{"compound": "Mg3PAs", "space_group": "Pm", "system": "Al dopant on a Mg site (site 2 of 3), substituted fraction x = 1/18", "method": "PET-MAD-S 1.6 (machine-learned potential)", "energy of substitution [eV]": 0.13}